Simulation summary

[PBEsol ΔSCF on r²SCAN+rVV10 geometries] β-Si3N4 (0001) with surface densities of 6.0 nm⁻² for NH2 and 6.0 nm⁻² for NH, N atom (in C8H20N3W; bonded to C and W; one of 2 alike) of the adsorbed product of the step N-W(NtBu)2(NMe2)* + NH3 → N-W(NtBu)2(NH2)* + HNMe2 (earlier: W(NtBu)2(NMe2)2 binds at N-H and loses NMe2 as HNMe2), coverage = 0.67/nm2 (remark: its lab check passed, but had no case like this; the product may have lower forms): E_B(N 1s) (adsorbate-free surface E_vac = 0, calibrated to one experimental line) = 401.32 eV, N 1s chemical shift referenced to the substrate's own N 1s line = 0.77 eV
[PBEsol ΔSCF on r²SCAN+rVV10 geometries] clean (101)-oriented anatase-type TiO2 surface, N atom (in C2H6N; bonded to 2 C, and to Ti of the surface) of the adsorbed product of the step Ta(NMe2)5 → Ta(NMe2)4* + NMe2*, coverage = 0.86/nm2 (remark: its lab check passed, but had no case like this; the product may have lower forms): E_B(N 1s) (adsorbate-free surface E_vac = 0, calibrated to one experimental line) = 403.16 eV
[r²SCAN ΔSCF on r²SCAN+rVV10 geometries] wurtzite ZnO(10-10) hydroxylated to 3.0 terminal and 3.0 bridging OH plus 3.0 adsorbed H2O per nm², N atom (in C6H18N3Sn; bonded to 2 C and Sn; accepting an H bond from O) of the adsorbed product of the step O-H* + Sn(NMe2)4 → O-Sn(NMe2)3* + HNMe2, coverage = 0.75/nm2 (remark: its lab check passed, but had no case like this; the product may have lower forms): E_B(N 1s) (adsorbate-free surface E_vac = 0, calibrated to one experimental line) = 403.01 eV
[r²SCAN ΔSCF on r²SCAN+rVV10 geometries] bare (111)-oriented palladium surface, N atom (bonded to 2 H and C) of intact adsorbed aniline, coverage = 0.95/nm2 (remark: its lab check passed, but had no case like this): N 1s BE (vs. E_F, one-point calibration to experiment) = 399.12 eV